At the r2SCAN level, Ca3Au8Sn3 (P-1) shows a density of states N(E) averaged over approximately EF ± 0.4 eV of 0.354 states/eV per atom. According to HISS, MgPb2SSe2 (Imm2) has a computed smallest direct gap of 1.886 eV. According to HSE12s, the (10-10) surface of Sc6IrAs2 (P-62m) (19.0 Å film) (remark: doubtful: it includes the strain energy of another functional's geometry) has an E_surf of 0.83 J/m2. At the B1WC level, a neutral Co vacancy in HCoO2 (R-3m) (64-atom cell) shows a total spin moment ms of the cell of 3 Bohr magnetons. According to PBEsol, Ca2LaO6Ru (Pc, #7) (remark: not the ground state) has a maximum site-projected spin moment of 1.649 Bohr magnetons. According to HSE06, cadmium substituting for zinc in orthorhombic perovskite zinc metagermanate (sublattice concentration 1/8) has a computed largest gap near EF of 3.770 eV and a computed highest occupied to lowest unoccupied eigenvalue gap of 3.770 eV. According to HISS, B4Ta3 (Immm, #71) has a density of states N(E) averaged over approximately EF ± 0.4 eV of 0.223 states/eV per atom. At the LDA level, La2AgP2O (C2/m) (remark: doubtful: it includes the strain energy of another functional's geometry) shows an E_f of -1.75 eV per atom.